DFT results

## ordered Hg$_{0.5}$Zn$_{0.5}$Se (space group P6$_{3}$mc)
MACE-MPA-0+D3(BJ) (machine-learned potential) results
shear modulus (VRH average): 15.00 GPa
aggregate Young's modulus Y (VRH): 41.14 GPa
C$_{11}$: 71.72 GPa
C$_{12}$: 44.60 GPa
C$_{13}$: 38.14 GPa
C$_{33}$: 95.69 GPa

## Sr$_{2}$PbSnO$_{6}$ (space group Fm$\bar{3}$m)
DFT (PBEsol) results
shear modulus (VRH average): 70.56 GPa
aggregate Young's modulus Y (VRH): 180.9 GPa
C$_{11}$: 275.6 GPa
C$_{12}$: 69.79 GPa
C$_{44}$: 54.59 GPa
Poisson's ratio (Voigt–Reuss–Hill average): 0.282

## Mg$_{2}$HfSiO$_{6}$ (space group R3)
MACE-MPA-0 (machine-learned potential) results
shear modulus (VRH average): 87.66 GPa
aggregate Young's modulus Y (VRH): 219.7 GPa
C$_{11}$: 319.2 GPa
C$_{12}$: 116.8 GPa
C$_{13}$: 63.50 GPa
C$_{33}$: 236.1 GPa

## LiCo2Sn (space group Fm-3m), on the lattice of LiPd2Sn
MACE-MPA-0 (machine-learned potential) results
shear modulus (VRH average): 33.46 GPa
aggregate Young's modulus Y (VRH): 79.38 GPa
C$_{11}$: 59.77 GPa
C$_{12}$: 33.37 GPa
C$_{44}$: 61.19 GPa
Poisson's ratio (Voigt–Reuss–Hill average): 0.186

## Ga₄TeSeS₂ (space group P3m1)
PET-OMAD-S+D3(BJ) (machine-learned potential) results
shear modulus (VRH average): 25.66 GPa
aggregate Young's modulus Y (VRH): 62.94 GPa
C$_{11}$: 93.97 GPa
C$_{12}$: 27.17 GPa
C$_{13}$: 14.33 GPa
C$_{33}$: 58.63 GPa

## Al3BN4 (space group P-43m)
PBE+D4 results
shear modulus (VRH average): 151.5 GPa
aggregate Young's modulus Y (VRH): 370.8 GPa
C$_{11}$: 349.0 GPa
C$_{12}$: 161.3 GPa
C$_{44}$: 208.8 GPa

## ScPb$_{2}$TaO$_{6}$ (space group Amm2)
SevenNet-l3i5 (machine-learned potential) results
shear modulus (VRH average): 41.36 GPa
aggregate Young's modulus Y (VRH): 109.1 GPa

## cubic perovskite YAlO3 (space group Pm-3m)
MACE-MPA-0 (machine-learned potential) results
shear modulus (VRH average): 128.1 GPa
aggregate Young's modulus Y (VRH): 314.0 GPa
C$_{11}$: 346.2 GPa
C$_{12}$: 113.6 GPa
C$_{44}$: 136.5 GPa
Poisson's ratio (Voigt–Reuss–Hill average): 0.226

## YGaAlN$_{3}$ (space group Cm)
PET-OMAD-S (machine-learned potential) results
shear modulus (VRH average): 66.53 GPa
aggregate Young's modulus Y (VRH): 175.4 GPa
max. Γ phonon freq. (computed cell): 728.5 cm-1
energy difference ΔE with respect to the Cc ordered configuration: 1.980 meV/atom

## GaAl$_{2}$P$_{2}$Sb (space group P3m1)
DFT-LDA results
shear modulus (VRH average): 37.93 GPa
aggregate Young's modulus Y (VRH): 96.90 GPa
C$_{11}$: 125.5 GPa
C$_{12}$: 46.84 GPa
C$_{13}$: 39.35 GPa
C$_{33}$: 151.7 GPa

## Ni$_{5}$AgSn$_{2}$ (space group Amm2)
PET-OMat-S (machine-learned potential) results
shear modulus (VRH average): 52.55 GPa
aggregate Young's modulus Y (VRH): 140.9 GPa

## NbRuCo$_{2}$ (space group P4/mmm)
PET-OMat-S (machine-learned potential) results
shear modulus (VRH average): 114.4 GPa
aggregate Young's modulus Y (VRH): 293.3 GPa
C$_{11}$: 324.1 GPa
C$_{12}$: 202.1 GPa
C$_{13}$: 160.2 GPa
C$_{33}$: 327.1 GPa

## InGaNAs (space group I2$_{1}$2$_{1}$2$_{1}$)
DFT (r2SCAN) results
shear modulus (VRH average): 46.08 GPa
aggregate Young's modulus Y (VRH): 119.2 GPa
Poisson's ratio (Voigt–Reuss–Hill average): 0.294
hardness (Vickers, empirical estimate): 6.958 GPa
polycrystalline longitudinal sound velocity: 5.099 km/s
v$_{t}$ (polycrystal): 2.756 km/s

## Ni$_{2}$Co$_{3}$AgAl$_{6}$ (space group P$\bar{3}$m1)
PET-OMat-S (machine-learned potential) results
shear modulus (VRH average): 55.74 GPa
aggregate Young's modulus Y (VRH): 148.3 GPa
C$_{11}$: 260.4 GPa
C$_{12}$: 102.9 GPa
C$_{13}$: 85.76 GPa
C$_{33}$: 245.9 GPa

## In$_{4}$Te$_{2}$SeS (space group P3m1)
PET-OMat-S+D3(BJ) (machine-learned potential) results
shear modulus (VRH average): 12.75 GPa
aggregate Young's modulus Y (VRH): 33.03 GPa
C$_{11}$: 56.46 GPa
C$_{12}$: 20.98 GPa
C$_{13}$: 13.31 GPa
C$_{33}$: 39.95 GPa

## Zr$_{2}$WAlN$_{4}$ (space group Cm)
PET-OMAD-S (machine-learned potential) results
shear modulus (VRH average): 105.8 GPa
aggregate Young's modulus Y (VRH): 277.0 GPa
Poisson's ratio (Voigt–Reuss–Hill average): 0.309
polycrystalline longitudinal sound velocity: 6.696 km/s
v$_{t}$ (polycrystal): 3.519 km/s
Debye temperature from elastic constants: 528.2 K

## Pt$_{4}$CuAl$_{3}$ (space group P3m1)
MACE-MPA-0 (machine-learned potential) results
shear modulus (VRH average): 48.84 GPa
aggregate Young's modulus Y (VRH): 133.5 GPa
C$_{11}$: 198.7 GPa
C$_{12}$: 131.8 GPa
C$_{13}$: 140.6 GPa
C$_{33}$: 317.0 GPa

## Cd$_{2}$Zn$_{2}$S$_{3}$Se (space group P3m1)
PET-OMAD-S (machine-learned potential) results
shear modulus (VRH average): 21.31 GPa
aggregate Young's modulus Y (VRH): 57.43 GPa
C$_{11}$: 88.57 GPa
C$_{12}$: 48.31 GPa
C$_{13}$: 42.95 GPa
C$_{33}$: 124.6 GPa

## cubic GeS (space group Fm$\bar{3}$m)
DFT-LDA results
shear modulus (VRH average): 57.25 GPa
aggregate Young's modulus Y (VRH): 137.3 GPa
C$_{11}$: 216.4 GPa
C$_{12}$: 5.87 GPa
C$_{44}$: 37.14 GPa
Poisson's ratio (Voigt–Reuss–Hill average): 0.199

## YInN$_{2}$ (space group R$\bar{3}$m)
DFT (PBEsol) results
shear modulus (VRH average): 86.07 GPa
aggregate Young's modulus Y (VRH): 221.3 GPa
C$_{11}$: 327.6 GPa
C$_{12}$: 110.2 GPa
C$_{13}$: 94.20 GPa

## InAlO3 (space group R-3c)
SevenNet-l3i5 (machine-learned potential) results
shear modulus (VRH average): 60.90 GPa
aggregate Young's modulus Y (VRH): 163.3 GPa
C$_{11}$: 290.0 GPa
C$_{12}$: 224.1 GPa
C$_{13}$: 69.58 GPa
C$_{33}$: 270.7 GPa

## Pd$_{3}$Ag (space group I4/mmm)
MACE-MPA-0 (machine-learned potential) results
shear modulus (VRH average): 42.55 GPa
aggregate Young's modulus Y (VRH): 114.8 GPa
C$_{11}$: 154.0 GPa
C$_{12}$: 116.4 GPa
C$_{13}$: 110.0 GPa
C$_{33}$: 160.2 GPa

## MnFe$_{2}$Co$_{8}$Ni (space group Cmm2)
MEAM (force field) results
shear modulus (VRH average): 79.09 GPa
aggregate Young's modulus Y (VRH): 209.4 GPa

## ordered PbS$_{0.5}$Se$_{0.5}$ (space group Pmmn)
MACE-MPA-0 (machine-learned potential) results
shear modulus (VRH average): 22.33 GPa
aggregate Young's modulus Y (VRH): 57.77 GPa
Poisson's ratio (Voigt–Reuss–Hill average): 0.293
polycrystalline longitudinal sound velocity: 3.174 km/s
v$_{t}$ (polycrystal): 1.716 km/s
Debye temperature from elastic constants: 186.1 K

## PdNiSi$_{4}$ (space group R$\bar{3}$m)
MACE-MPA-0 (machine-learned potential) results
remark: doubtful: it relaxed to a cell whose proportions differ from the given one's by over 8%
shear modulus (VRH average): 31.36 GPa
aggregate Young's modulus Y (VRH): 87.84 GPa
C$_{11}$: 171.2 GPa
C$_{12}$: 116.2 GPa
C$_{13}$: 141.1 GPa
C$_{33}$: 218.1 GPa

## lonsdaleite (C)
DFT (PBE) results
shear modulus (VRH average): 528.9 GPa
aggregate Young's modulus Y (VRH): 1125 GPa
C$_{11}$: 1185 GPa
C$_{12}$: 90.22 GPa
C$_{13}$: 7.59 GPa
experimental value: C (diamond, Fd-3m): shear modulus 520 GPa, Young's modulus 1000 GPa (type IIa)

## CrNbN$_{2}$ (space group P$\bar{6}$m2)
MACE-MPA-0 (machine-learned potential) results
remark: not the ground state
shear modulus (VRH average): 98.75 GPa
aggregate Young's modulus Y (VRH): 259.0 GPa
C$_{11}$: 445.1 GPa
C$_{12}$: 186.3 GPa
C$_{13}$: 135.0 GPa
C$_{33}$: 306.2 GPa

## cubic perovskite CsCaCl$_{3}$ (space group Pm$\bar{3}$m)
DFT (PBE) results
shear modulus (VRH average): 13.45 GPa
aggregate Young's modulus Y (VRH): 34.02 GPa
C$_{11}$: 51.04 GPa
C$_{12}$: 10.60 GPa
C$_{44}$: 10.18 GPa

## MnSeO$_{4}$ (space group Cmcm)
DFT (PBEsol) results
remark: not the ground state
shear modulus (VRH average): 30.27 GPa
aggregate Young's modulus Y (VRH): 77.78 GPa
highest spin magnetic moment among all atomic sites: 3.991 μ_B
Poisson's ratio (Voigt–Reuss–Hill average): 0.285
polycrystalline longitudinal sound velocity: 4.891 km/s
v$_{t}$ (polycrystal): 2.682 km/s
experimental value: ordered moment 4.76 μB (α, NiSO4 type, for Mn, 5 K, neutron diffraction)

## TaCrC$_{2}$ (space group P$\bar{6}$m2)
MACE-MPA-0 (machine-learned potential) results
shear modulus (VRH average): 42.49 GPa
aggregate Young's modulus Y (VRH): 117.6 GPa
Poisson's ratio (Voigt–Reuss–Hill average): 0.383

## L12 Pt$_{3}$Sn (space group Pm$\bar{3}$m)
PET-OMat-S (machine-learned potential) results
shear modulus (VRH average): 54.97 GPa
aggregate Young's modulus Y (VRH): 150.7 GPa
C$_{11}$: 252.6 GPa
C$_{12}$: 165.5 GPa
C$_{44}$: 64.24 GPa
Poisson's ratio (Voigt–Reuss–Hill average): 0.371

## Pb$_{2}$TiSnO$_{6}$ (space group P4/mmm)
DFT (PBE) results
shear modulus (VRH average): 83.39 GPa
aggregate Young's modulus Y (VRH): 213.0 GPa
C$_{11}$: 276.1 GPa
C$_{12}$: 102.1 GPa
C$_{13}$: 104.5 GPa